r2SCAN meta-GGA gives zinc-blende InSb a bulk modulus of 44 GPa. Measurements on it find a bulk modulus of 46.7 GPa (298 K, from single-crystal elastic constants).